crystal & symmetry & system & functional & m$_e$* [mₑ] \\
\hline
r-BN & R3m & free-standing 2D crystal, 3 layers & DFT-LDA & 0.49 \\